Relaxed structures from a DFT study of Co substituting for Al at the Σ9 (221)[1-10] symmetric tilt grain boundary in CsCl-type NiAl

They can include metastable forms and reference structures, such as a clean host or a free molecule. Learned potentials proposed many of the starting structures, and made any amorphous part.

A periodic cell (Al83CoNi84, net moment 2.5 μB), relaxed in r2SCAN with the first 21 atoms held:
168
Lattice="6.075 6.075 0 -6.075 6.075 0 0 0 27.7289" pbc="T T T"
Al -4.05 4.291 0.31
Al 0 4.291 0.31
Al 4.05 4.291 0.31
Ni 0 2.107 1.282
Ni -4.05 6.519 1.345
Ni 0 6.519 1.345
Ni 4.05 6.519 1.345
Ni -2.025 8.182 1.282
Ni 2.025 8.182 1.282
Ni -2.025 4.365 26.165
Ni 2.025 4.366 26.165
Ni 0 10.44 26.165
Ni -4.05 5.968 26.339
Ni 0 5.968 26.339
Ni 4.05 5.968 26.339
Al -2.025 2.268 27.45
Al 2.025 2.268 27.45
Al 0 8.343 27.45
Al 0 0.327 27.491
Al -2.025 6.402 27.491
Al 2.025 6.402 27.491
Al -2.026 5.586 2.287
Al 2.025 5.586 2.287
Al -0.001 11.661 2.288
Al -2.025 2.735 2.747
Al 2.022 2.735 2.747
Ni -4.053 4.203 2.742
Ni -0.003 4.204 2.743
Ni 4.047 4.203 2.742
Al -0.001 8.811 2.746
Ni -0.002 1.589 3.669
Ni -2.027 7.667 3.665
Ni 2.024 7.666 3.665
Al -4.051 6.26 4.014
Al -0.001 6.262 4.012
Al 4.049 6.26 4.014
Ni -2.025 4.811 4.538
Ni 2.021 4.811 4.539
Ni -0.002 10.884 4.541
Al -0.002 3.522 5.047
Al -2.029 9.597 5.046
Al 2.026 9.597 5.046
Ni -0.002 8.244 5.445
Ni -2.023 2.162 5.451
Ni 2.019 2.162 5.452
Al -0.002 0.798 5.969
Al -2.027 6.881 5.961
Al 2.024 6.881 5.961
Ni -4.05 5.54 6.421
Ni -0.001 5.547 6.419
Ni 4.047 5.54 6.421
Al -2.025 4.186 6.921
Al 2.02 4.186 6.922
Al -0.002 10.263 6.927
Ni -0.003 2.825 7.411
Ni -2.033 8.91 7.409
Ni 2.027 8.911 7.409
Al -0.003 7.581 7.848
Al -4.054 7.565 7.857
Al 4.048 7.566 7.857
Ni -0.003 0.134 8.395
Ni -2.02 6.216 8.367
Ni 2.015 6.216 8.367
Al -4.048 4.867 8.8
Al -0.003 4.858 8.794
Al 4.042 4.867 8.8
Ni -2.024 3.541 9.312
Ni 2.019 3.541 9.313
Ni -0.002 9.64 9.324
Al -0.003 2.127 9.799
Al -2.029 8.205 9.786
Al 2.022 8.205 9.786
Ni -4.059 6.846 10.184
Ni -0.003 6.842 10.156
Ni 4.052 6.846 10.184
Al -2.03 5.593 10.889
Al 2.024 5.593 10.889
Al -0.003 11.658 10.974
Ni -4.052 4.122 11.1
Ni -0.002 4.123 11.102
Ni 4.048 4.122 11.1
Al -0.003 8.866 11.645
Al -2.026 2.827 11.66
Al 2.02 2.827 11.66
Ni -0.003 1.736 12.326
Ni -2.04 7.8 12.312
Ni 2.035 7.8 12.312
Ni -4.069 6.177 12.505
Ni -0.002 6.206 12.47
Ni 4.064 6.177 12.504
Al -0.003 3.833 13.583
Al -2.023 5.764 13.632
Al 2.018 5.764 13.632
Al -2.005 9.918 13.578
Al 1.999 9.918 13.578
Co -0.003 11.899 13.694
Al -4.081 7.859 14.18
Al -0.004 7.868 14.178
Al 4.073 7.859 14.18
Ni -2.015 3.973 15.138
Ni 2.01 3.973 15.137
Ni -0.003 10.067 15.116
Ni -4.018 5.624 15.242
Ni -0.003 5.644 15.218
Ni 4.012 5.624 15.243
Al -0.002 0.522 16.055
Al -2.02 6.603 16.147
Al 2.014 6.604 16.147
Al -0.002 3.359 16.615
Ni -4.052 7.97 16.598
Ni -0.002 7.98 16.597
Ni 4.049 7.97 16.598
Al -2.027 9.43 16.603
Al 2.023 9.431 16.602
Ni -2.035 4.515 17.508
Ni 2.031 4.515 17.508
Ni -0.002 10.6 17.496
Al -4.056 5.918 17.86
Al -0.003 5.918 17.87
Al 4.05 5.918 17.86
Ni -0.003 1.28 18.357
Ni -2.027 7.37 18.397
Ni 2.021 7.37 18.397
Al -2.023 2.58 18.897
Al 2.018 2.58 18.896
Al -0.003 8.662 18.895
Ni -0.001 3.934 19.294
Ni -2.028 10.011 19.291
Ni 2.024 10.011 19.291
Al -2.026 5.294 19.81
Al 2.022 5.294 19.811
Al -0.002 11.37 19.804
Ni -4.051 6.63 20.264
Ni -0.002 6.633 20.274
Ni 4.048 6.63 20.264
Al -0.002 1.907 20.762
Al -2.028 7.987 20.773
Al 2.023 7.987 20.773
Ni -2.025 3.263 21.26
Ni 2.02 3.262 21.26
Ni -0.002 9.341 21.256
Al -4.052 4.6 21.697
Al -0.002 4.598 21.699
Al 4.046 4.6 21.697
Ni -2.027 5.954 22.222
Ni 2.02 5.955 22.222
Ni -0.003 12.029 22.216
Al -4.053 7.305 22.647
Al 4.048 7.305 22.647
Al -0.002 7.308 22.65
Ni -0.002 2.544 23.161
Ni -2.029 8.622 23.163
Ni 2.024 8.622 23.163
Al -2.026 3.961 23.64
Al 2.022 3.961 23.64
Al -0.002 10.037 23.639
Ni -4.051 5.319 24.018
Ni -0.002 5.32 24.019
Ni 4.047 5.319 24.018
Al -0.001 0.5 24.743
Al -2.026 6.576 24.744
Al 2.023 6.577 24.744
Ni -4.053 8.042 24.957
Ni -0.003 8.043 24.958
Ni 4.048 8.041 24.957
Al -0.001 3.28 25.503
Al -2.026 9.356 25.504
Al 2.024 9.355 25.504

A periodic cell (Al83CoNi84, net moment 1.8 μB), relaxed in r2SCAN with the first 21 atoms held:
168
Lattice="6.075 6.075 0 -6.075 6.075 0 0 0 27.7289" pbc="T T T"
Al -4.05 4.291 0.31
Al 0 4.291 0.31
Al 4.05 4.291 0.31
Ni 0 2.107 1.282
Ni -4.05 6.519 1.345
Ni 0 6.519 1.345
Ni 4.05 6.519 1.345
Ni -2.025 8.182 1.282
Ni 2.025 8.182 1.282
Ni -2.025 4.365 26.165
Ni 2.025 4.366 26.165
Ni 0 10.44 26.165
Ni -4.05 5.968 26.339
Ni 0 5.968 26.339
Ni 4.05 5.968 26.339
Al -2.025 2.268 27.45
Al 2.025 2.268 27.45
Al 0 8.343 27.45
Al 0 0.327 27.491
Al -2.025 6.402 27.491
Al 2.025 6.402 27.491
Al -2.025 5.596 2.291
Al 2.024 5.595 2.291
Al 0 11.676 2.294
Al -2.029 2.744 2.744
Al 2.026 2.744 2.745
Ni -4.055 4.211 2.744
Ni -0.003 4.21 2.749
Ni 4.05 4.211 2.744
Al -0.001 8.818 2.744
Ni -0.002 1.616 3.676
Ni -2.022 7.675 3.67
Ni 2.018 7.674 3.67
Al -4.054 6.276 4.014
Al -0.001 6.27 4.027
Al 4.051 6.276 4.014
Ni -2.031 4.83 4.545
Ni 2.026 4.83 4.545
Ni -0.002 10.901 4.547
Al -2.025 9.611 5.046
Al 2.021 9.611 5.046
Al -0.002 3.549 5.063
Ni -2.026 2.188 5.447
Ni 2.022 2.188 5.448
Ni -0.002 8.254 5.466
Al -0.002 0.83 5.971
Al -2.03 6.894 5.967
Al 2.026 6.894 5.967
Ni -4.061 5.554 6.416
Ni 4.058 5.555 6.415
Ni -0.002 5.574 6.456
Al -2.025 4.215 6.93
Al 2.019 4.216 6.93
Al -0.003 10.269 6.947
Ni -0.003 2.881 7.442
Ni -2.036 8.921 7.401
Ni 2.029 8.921 7.401
Al -4.061 7.591 7.844
Al 4.054 7.591 7.844
Al -0.004 7.603 7.884
Ni -0.004 0.139 8.378
Ni -2.028 6.251 8.381
Ni 2.021 6.252 8.381
Al -4.05 4.872 8.792
Al 4.042 4.873 8.792
Al -0.004 4.95 8.86
Ni -2.008 3.569 9.314
Ni 2.002 3.57 9.314
Ni -0.004 9.628 9.376
Al -0.004 2.127 9.788
Al -2.028 8.252 9.789
Al 2.02 8.253 9.79
Ni -4.046 6.86 10.152
Ni 4.038 6.86 10.152
Ni -0.004 7.038 10.288
Al -1.999 5.606 10.876
Al 1.992 5.606 10.877
Al -0.004 11.651 10.871
Ni -3.987 4.148 11.089
Ni -0.003 4.083 11.111
Ni 3.981 4.146 11.09
Al -2.034 2.789 11.654
Al 2.028 2.788 11.653
Ni -1.948 7.793 12.234
Ni 1.945 7.793 12.235
Co -0.003 9.435 12.178
Ni -0.003 1.697 12.309
Ni -0.002 6.115 12.483
Ni -4.039 6.211 12.46
Ni 4.036 6.21 12.46
Al -0.002 3.801 13.585
Al -2.034 5.767 13.618
Al 2.03 5.768 13.618
Al -2.065 9.876 13.581
Al 2.06 9.876 13.581
Al -0.002 11.762 13.572
Al -0.003 7.856 14.096
Al -4.081 7.857 14.175
Al 4.072 7.856 14.175
Ni -2.027 3.971 15.132
Ni 2.022 3.971 15.133
Ni -0.002 10.021 15.101
Ni -4.047 5.636 15.194
Ni -0.002 5.64 15.189
Ni 4.043 5.636 15.195
Al -0.002 0.49 16.116
Al -2.026 6.574 16.136
Al 2.022 6.574 16.136
Al -0.002 3.345 16.598
Ni -4.055 7.949 16.596
Ni -0.001 7.948 16.569
Ni 4.053 7.949 16.596
Al -2.029 9.417 16.59
Al 2.026 9.417 16.59
Ni -2.026 4.491 17.512
Ni 2.024 4.491 17.512
Ni -0.002 10.558 17.478
Al -4.054 5.894 17.858
Al -0.002 5.898 17.858
Al 4.05 5.894 17.858
Ni -0.002 1.269 18.38
Ni -2.028 7.345 18.387
Ni 2.024 7.346 18.387
Al -2.025 2.561 18.895
Al 2.022 2.561 18.895
Al -0.002 8.635 18.88
Ni -0.001 3.92 19.296
Ni -2.024 9.99 19.286
Ni 2.022 9.99 19.286
Al -2.028 5.278 19.809
Al 2.025 5.278 19.809
Al -0.002 11.348 19.795
Ni -4.054 6.614 20.266
Ni -0.001 6.618 20.264
Ni 4.051 6.614 20.266
Al -0.002 1.895 20.767
Al -2.027 7.972 20.768
Al 2.024 7.972 20.768
Ni -0.002 9.325 21.248
Ni -2.025 3.25 21.257
Ni 2.021 3.25 21.257
Al -4.052 4.585 21.695
Al -0.002 4.588 21.698
Al 4.048 4.585 21.695
Ni -2.028 5.943 22.219
Ni 2.023 5.943 22.219
Ni -0.003 12.016 22.214
Al -4.053 7.294 22.648
Al -0.002 7.297 22.646
Al 4.049 7.294 22.648
Ni -0.002 2.535 23.163
Ni -2.028 8.61 23.162
Ni 2.024 8.61 23.162
Al -2.026 3.952 23.638
Al 2.023 3.952 23.638
Al -0.001 10.025 23.634
Ni -4.053 5.308 24.018
Ni -0.002 5.312 24.019
Ni 4.05 5.308 24.017
Al -0.001 0.494 24.742
Al -2.027 6.57 24.742
Al 2.025 6.57 24.742
Ni -4.053 8.037 24.957
Ni -0.002 8.037 24.957
Ni 4.049 8.037 24.957
Al 0 3.275 25.504
Al -2.026 9.349 25.504
Al 2.024 9.349 25.504

A periodic cell (Al83CoNi84, net moment 2.4 μB), relaxed in r2SCAN with the first 21 atoms held:
168
Lattice="6.075 6.075 0 -6.075 6.075 0 0 0 27.7289" pbc="T T T"
Al -4.05 4.291 0.31
Al 0 4.291 0.31
Al 4.05 4.291 0.31
Ni 0 2.107 1.282
Ni -4.05 6.519 1.345
Ni 0 6.519 1.345
Ni 4.05 6.519 1.345
Ni -2.025 8.182 1.282
Ni 2.025 8.182 1.282
Ni -2.025 4.365 26.165
Ni 2.025 4.366 26.165
Ni 0 10.44 26.165
Ni -4.05 5.968 26.339
Ni 0 5.968 26.339
Ni 4.05 5.968 26.339
Al -2.025 2.268 27.45
Al 2.025 2.268 27.45
Al 0 8.343 27.45
Al 0 0.327 27.491
Al -2.025 6.402 27.491
Al 2.025 6.402 27.491
Al -2.025 5.583 2.286
Al 2.025 5.582 2.287
Al 0 11.658 2.286
Al -2.026 2.732 2.747
Al 2.024 2.733 2.747
Ni -4.052 4.201 2.742
Ni -0.003 4.201 2.743
Ni 4.048 4.201 2.743
Al 0 8.807 2.747
Ni -0.002 1.587 3.664
Ni -2.025 7.662 3.664
Ni 2.024 7.66 3.666
Al -4.051 6.258 4.011
Al 0 6.256 4.014
Al 4.049 6.256 4.014
Ni -2.027 4.806 4.538
Ni 2.023 4.806 4.54
Ni -0.001 10.881 4.538
Al -0.001 3.517 5.046
Al -2.025 9.592 5.046
Al 2.024 9.591 5.045
Ni -2.027 2.159 5.449
Ni 2.024 2.16 5.446
Ni 0 8.234 5.449
Al -0.001 0.799 5.961
Al -2.025 6.874 5.961
Al 2.025 6.871 5.965
Ni -4.05 5.537 6.415
Ni -0.002 5.535 6.421
Ni 4.052 5.535 6.421
Al -2.027 4.18 6.922
Al 2.024 4.18 6.923
Al 0 10.255 6.922
Ni -0.005 2.826 7.409
Ni -2.023 8.901 7.41
Ni 2.024 8.899 7.406
Al -4.051 7.567 7.848
Al 0.001 7.562 7.855
Al 4.047 7.562 7.855
Ni -0.002 0.134 8.371
Ni -2.024 6.209 8.371
Ni 2.024 6.202 8.381
Al -4.051 4.856 8.794
Al -0.002 4.857 8.8
Al 4.05 4.857 8.8
Ni -2.025 3.54 9.316
Ni 2.024 3.545 9.317
Ni -0.001 9.615 9.316
Al -0.004 2.123 9.789
Al -2.024 8.198 9.789
Al 2.023 8.195 9.787
Ni -4.052 6.843 10.161
Ni 0.002 6.837 10.181
Ni 4.045 6.838 10.181
Al -2.029 5.581 10.891
Al 2.024 5.575 10.931
Al 0.001 11.656 10.891
Ni -4.05 4.109 11.097
Ni -0.003 4.115 11.104
Ni 4.053 4.114 11.105
Al 2.024 2.793 11.648
Al -2.026 2.807 11.663
Al -0.001 8.882 11.663
Ni -0.005 1.71 12.311
Ni -2.021 7.785 12.312
Ni 2.024 7.784 12.299
Ni -4.05 6.18 12.475
Ni 0.009 6.178 12.498
Ni 4.04 6.178 12.498
Al 0.011 3.818 13.587
Al -2.023 5.751 13.635
Al -2.039 9.892 13.587
Al 2.024 9.894 13.576
Al -0.004 11.826 13.635
Al 2.024 5.833 13.745
Al -4.052 7.854 14.17
Al 0.029 7.855 14.197
Al 4.017 7.855 14.197
Ni -2.031 3.969 15.142
Ni 2.024 3.954 15.137
Ni 0.004 10.044 15.142
Ni -4.051 5.624 15.215
Ni -0.015 5.611 15.256
Ni 4.062 5.61 15.255
Al 0.009 0.518 16.145
Al -2.036 6.594 16.145
Co 2.024 6.678 16.073
Al 0.004 3.351 16.615
Ni -4.051 7.958 16.596
Ni -0.028 7.972 16.614
Ni 4.077 7.971 16.615
Al -2.031 9.426 16.616
Al 2.024 9.392 16.595
Ni -2.021 4.516 17.509
Ni 2.024 4.558 17.483
Ni -0.005 10.59 17.51
Al 0.018 5.924 17.847
Al 4.029 5.924 17.847
Al -4.051 5.904 17.866
Ni 0.002 1.291 18.398
Ni -2.03 7.365 18.398
Ni 2.024 7.373 18.392
Al -2.023 2.586 18.905
Al 2.024 2.608 18.875
Al -0.005 8.661 18.905
Ni 0.003 3.948 19.29
Ni -2.03 10.023 19.29
Ni 2.024 10.006 19.292
Al -2.027 5.295 19.81
Al 2.023 5.299 19.808
Al -0.001 11.37 19.81
Ni -4.051 6.647 20.258
Ni -0.003 6.63 20.265
Ni 4.051 6.631 20.265
Al -0.001 1.918 20.771
Al -2.028 7.993 20.771
Al 2.023 7.987 20.768
Ni -2.03 3.266 21.266
Ni 2.023 3.268 21.254
Ni 0.001 9.342 21.266
Al -4.052 4.605 21.695
Al -0.003 4.602 21.699
Al 4.049 4.602 21.699
Ni -2.029 5.959 22.22
Ni 2.022 5.955 22.217
Ni -0.002 12.033 22.22
Al -4.052 7.31 22.646
Al -0.001 7.307 22.648
Al 4.047 7.307 22.648
Ni -0.004 2.548 23.162
Ni -2.025 8.623 23.162
Ni 2.023 8.622 23.163
Al -2.027 3.964 23.641
Al 2.023 3.962 23.638
Al -0.001 10.039 23.641
Ni -4.052 5.324 24.017
Ni -0.001 5.321 24.018
Ni 4.046 5.321 24.018
Al -0.002 0.503 24.744
Al -2.026 6.578 24.744
Al 2.024 6.578 24.744
Ni -4.052 8.043 24.956
Ni -0.002 8.043 24.957
Ni 4.047 8.043 24.958
Al -0.001 3.281 25.503
Al -2.026 9.356 25.503
Al 2.024 9.357 25.503

A periodic cell (Al83CoNi84, net moment 2.3 μB), relaxed in r2SCAN with the first 21 atoms held:
168
Lattice="6.075 6.075 0 -6.075 6.075 0 0 0 27.7289" pbc="T T T"
Al -4.05 4.291 0.31
Al 0 4.291 0.31
Al 4.05 4.291 0.31
Ni 0 2.107 1.282
Ni -4.05 6.519 1.345
Ni 0 6.519 1.345
Ni 4.05 6.519 1.345
Ni -2.025 8.182 1.282
Ni 2.025 8.182 1.282
Ni -2.025 4.365 26.165
Ni 2.025 4.366 26.165
Ni 0 10.44 26.165
Ni -4.05 5.968 26.339
Ni 0 5.968 26.339
Ni 4.05 5.968 26.339
Al -2.025 2.268 27.45
Al 2.025 2.268 27.45
Al 0 8.343 27.45
Al 0 0.327 27.491
Al -2.025 6.402 27.491
Al 2.025 6.402 27.491
Al -2.026 5.589 2.288
Al 2.025 5.589 2.288
Al -0.001 11.669 2.289
Al -2.025 2.738 2.745
Al 2.023 2.738 2.745
Ni -4.052 4.207 2.742
Ni -0.002 4.205 2.745
Ni 4.047 4.207 2.742
Al -0.001 8.815 2.745
Ni -0.002 1.598 3.673
Ni -2.027 7.67 3.665
Ni 2.024 7.67 3.665
Al -4.052 6.266 4.015
Al -0.001 6.266 4.012
Al 4.05 6.266 4.016
Ni -2.025 4.822 4.542
Ni 2.02 4.822 4.542
Ni -0.002 10.893 4.539
Al -2.029 9.605 5.044
Al 2.026 9.605 5.044
Al -0.002 3.531 5.054
Ni -2.024 2.175 5.449
Ni 2.021 2.175 5.449
Ni -0.002 8.249 5.442
Al -0.002 0.81 5.972
Al -2.028 6.89 5.962
Al 2.025 6.89 5.962
Ni -4.05 5.546 6.422
Ni 4.047 5.546 6.423
Ni -0.001 5.56 6.422
Al -2.024 4.199 6.925
Al 2.019 4.199 6.925
Al -0.002 10.271 6.918
Ni -0.003 2.841 7.427
Ni -2.032 8.922 7.406
Ni 2.026 8.922 7.406
Al -4.053 7.579 7.849
Al 4.047 7.579 7.849
Al -0.003 7.591 7.852
Ni -0.003 0.138 8.379
Ni -2.025 6.232 8.369
Ni 2.019 6.231 8.369
Al -4.054 4.874 8.808
Al -0.003 4.891 8.809
Al 4.048 4.875 8.809
Ni -2.016 3.553 9.31
Ni 2.011 3.553 9.309
Ni -0.003 9.635 9.306
Al -0.003 2.108 9.812
Al -2.037 8.228 9.788
Al 2.031 8.229 9.788
Ni -4.053 6.855 10.169
Ni -0.004 6.912 10.186
Ni 4.045 6.855 10.171
Al -2.01 5.599 10.877
Al 2.004 5.599 10.877
Co -0.003 11.649 10.869
Ni -0.002 4.115 11.097
Ni -4.039 4.155 11.117
Ni 4.035 4.155 11.117
Al -2.036 2.817 11.653
Al 2.031 2.816 11.653
Al -0.002 8.995 11.672
Ni -0.003 1.704 12.304
Ni -1.991 7.805 12.291
Ni 1.988 7.804 12.291
Ni -4.009 6.229 12.468
Ni -0.001 6.179 12.476
Ni 4.007 6.228 12.469
Al -0.001 11.749 13.485
Al -0.001 3.812 13.577
Al -2.019 5.765 13.63
Al 2.016 5.766 13.631
Al -2.054 9.882 13.595
Al 2.052 9.881 13.595
Al -4.084 7.868 14.178
Al -0.003 7.872 14.162
Al 4.078 7.868 14.178
Ni -2.022 3.979 15.144
Ni 2.02 3.979 15.144
Ni -0.001 10.064 15.124
Ni -4.044 5.639 15.194
Ni -0.002 5.641 15.205
Ni 4.041 5.639 15.194
Al -0.001 0.488 16.091
Al -2.026 6.579 16.146
Al 2.024 6.578 16.146
Al -0.001 3.347 16.604
Ni -4.054 7.952 16.596
Ni 0 7.965 16.593
Ni 4.054 7.952 16.596
Al -2.027 9.426 16.602
Al 2.026 9.425 16.601
Ni -2.023 4.497 17.519
Ni 2.022 4.496 17.519
Ni 0 10.575 17.508
Al -4.053 5.899 17.86
Al -0.001 5.905 17.867
Al 4.051 5.899 17.86
Ni -0.001 1.267 18.372
Ni -2.028 7.355 18.394
Ni 2.025 7.356 18.394
Al -2.022 2.564 18.897
Al 2.02 2.564 18.897
Al -0.001 8.643 18.896
Ni 0 3.921 19.297
Ni -2.027 9.997 19.296
Ni 2.026 9.997 19.295
Al -2.025 5.283 19.814
Al 2.023 5.283 19.814
Al -0.001 11.355 19.809
Ni -4.051 6.617 20.268
Ni 0 6.623 20.273
Ni 4.05 6.617 20.268
Al -0.001 1.897 20.767
Al -2.027 7.976 20.774
Al 2.025 7.976 20.774
Ni -2.024 3.253 21.259
Ni 2.021 3.253 21.259
Ni -0.002 9.329 21.259
Al -4.051 4.589 21.7
Al -0.002 4.59 21.701
Al 4.047 4.589 21.7
Ni -2.027 5.946 22.224
Ni 2.022 5.947 22.224
Ni -0.003 12.02 22.219
Al -4.053 7.297 22.649
Al 4.049 7.297 22.649
Al -0.002 7.298 22.652
Ni -0.002 2.538 23.163
Ni -2.028 8.613 23.166
Ni 2.024 8.613 23.166
Al -2.026 3.954 23.64
Al 2.023 3.954 23.64
Al -0.001 10.029 23.64
Ni -4.052 5.311 24.02
Ni -0.002 5.311 24.021
Ni 4.048 5.311 24.02
Al -0.001 0.496 24.743
Al -2.027 6.571 24.744
Al 2.024 6.571 24.744
Ni -4.053 8.038 24.958
Ni -0.002 8.039 24.959
Ni 4.048 8.038 24.958
Al -0.001 3.274 25.505
Al 2.025 9.35 25.506
Al -2.026 9.35 25.506

A periodic cell (Al83CoNi84, net moment 2.1 μB), relaxed in r2SCAN with the first 21 atoms held:
168
Lattice="6.075 6.075 0 -6.075 6.075 0 0 0 27.7289" pbc="T T T"
Al -4.05 4.291 0.31
Al 0 4.291 0.31
Al 4.05 4.291 0.31
Ni 0 2.107 1.282
Ni -4.05 6.519 1.345
Ni 0 6.519 1.345
Ni 4.05 6.519 1.345
Ni -2.025 8.182 1.282
Ni 2.025 8.182 1.282
Ni -2.025 4.365 26.165
Ni 2.025 4.366 26.165
Ni 0 10.44 26.165
Ni -4.05 5.968 26.339
Ni 0 5.968 26.339
Ni 4.05 5.968 26.339
Al -2.025 2.268 27.45
Al 2.025 2.268 27.45
Al 0 8.343 27.45
Al 0 0.327 27.491
Al -2.025 6.402 27.491
Al 2.025 6.402 27.491
Al -2.025 5.598 2.29
Al 2.024 5.595 2.29
Al -0.001 11.673 2.29
Al -2.028 2.744 2.742
Al 2.024 2.745 2.742
Ni -4.053 4.212 2.743
Ni -0.004 4.211 2.744
Ni 4.049 4.211 2.744
Al 0 8.819 2.742
Ni -0.005 1.609 3.668
Ni -2.024 7.684 3.668
Ni 2.023 7.675 3.67
Al -4.051 6.278 4.01
Al -0.002 6.274 4.016
Al 4.05 6.274 4.016
Ni -2.029 4.827 4.542
Ni 2.022 4.832 4.545
Ni 0 10.902 4.542
Al 2.023 9.611 5.045
Al -0.003 3.542 5.051
Al -2.025 9.617 5.051
Ni 2.023 2.19 5.44
Ni -2.028 2.183 5.451
Ni -0.001 8.258 5.451
Al -0.002 0.827 5.961
Al -2.027 6.901 5.961
Al 2.023 6.895 5.969
Ni -4.051 5.558 6.409
Ni -0.007 5.563 6.429
Ni 4.054 5.563 6.43
Al -2.028 4.207 6.928
Al 2.023 4.213 6.93
Al -0.002 10.282 6.927
Ni -0.004 2.862 7.415
Ni -2.026 8.937 7.415
Ni 2.022 8.924 7.405
Al -4.053 7.598 7.83
Al -0.002 7.595 7.861
Al 4.046 7.594 7.861
Ni -0.006 0.168 8.364
Ni -2.024 6.243 8.364
Ni 2.022 6.246 8.386
Al -4.053 4.878 8.788
Al -0.001 4.903 8.817
Al 4.044 4.904 8.817
Ni -2.02 3.568 9.324
Ni 2.022 3.566 9.322
Ni -0.011 9.643 9.324
Al -0.01 2.157 9.79
Al -2.023 8.232 9.79
Al 2.021 8.255 9.792
Ni -4.054 6.872 10.121
Ni 0.005 6.916 10.215
Ni 4.037 6.916 10.215
Al -2.017 5.622 10.852
Al 2.021 5.591 10.879
Al -0.015 11.697 10.852
Ni 0.004 4.125 11.111
Ni 4.041 4.125 11.111
Ni -4.053 4.191 11.103
Al 2.022 2.79 11.659
Al -2.07 2.911 11.728
Al 0.039 8.986 11.727
Ni 2.022 7.722 12.242
Ni -0.049 1.712 12.296
Ni -1.98 7.787 12.296
Ni -4.051 6.276 12.424
Ni -0.029 6.159 12.508
Ni 4.075 6.16 12.508
Al 0 3.791 13.597
Al -2.107 5.656 13.576
Al 2.023 5.722 13.615
Co 2.024 9.814 13.611
Al -2.029 9.867 13.597
Al 0.078 11.732 13.576
Al -4.053 7.858 14.181
Al 0.089 7.877 14.166
Al 3.954 7.878 14.167
Ni 2.023 3.964 15.149
Ni -2 3.971 15.164
Ni -4.052 5.64 15.212
Ni -0.002 5.638 15.184
Ni 4.048 5.638 15.185
Ni -0.027 10.046 15.162
Al -0.008 0.492 16.116
Al 2.023 6.55 16.141
Al -2.02 6.566 16.117
Al 2.024 9.416 16.527
Al -0.001 3.338 16.615
Ni -4.051 7.939 16.597
Ni 0.002 7.943 16.596
Ni 4.047 7.943 16.596
Al -2.026 9.413 16.614
Ni -2.036 4.487 17.524
Ni 2.024 4.478 17.525
Ni 0.008 10.562 17.523
Al -4.052 5.886 17.858
Al -0.003 5.887 17.863
Al 4.049 5.887 17.863
Ni -0.001 1.255 18.386
Ni -2.028 7.33 18.387
Ni 2.023 7.348 18.387
Al 2.023 2.547 18.899
Al -2.023 2.554 18.896
Al -0.005 8.629 18.896
Ni 0.003 3.91 19.3
Ni -2.029 9.985 19.3
Ni 2.024 9.984 19.294
Al -2.026 5.27 19.816
Al 2.023 5.277 19.814
Al -0.002 11.345 19.815
Ni -4.051 6.605 20.271
Ni -0.002 6.612 20.27
Ni 4.05 6.612 20.27
Al 0 1.89 20.773
Al -2.028 7.965 20.773
Al 2.023 7.966 20.772
Ni -2.025 3.243 21.259
Ni 2.023 3.247 21.257
Ni -0.003 9.318 21.259
Al -4.052 4.578 21.701
Al -0.002 4.582 21.702
Al 4.048 4.582 21.702
Ni -2.029 5.938 22.222
Ni 2.022 5.941 22.224
Ni -0.002 12.013 22.222
Al -4.052 7.29 22.652
Al -0.003 7.29 22.652
Al 4.049 7.29 22.651
Ni -0.001 2.531 23.166
Ni -2.028 8.607 23.166
Ni 2.023 8.605 23.165
Al -2.026 3.947 23.64
Al 2.024 3.949 23.64
Al -0.001 10.022 23.64
Ni -4.052 5.303 24.022
Ni -0.003 5.304 24.022
Ni 4.049 5.305 24.022
Al 0 0.492 24.743
Al -2.027 6.567 24.743
Al 2.023 6.567 24.744
Ni -4.052 8.036 24.96
Ni -0.002 8.035 24.959
Ni 4.048 8.035 24.959
Al 0 3.27 25.508
Al -2.026 9.346 25.508
Al 2.024 9.345 25.507
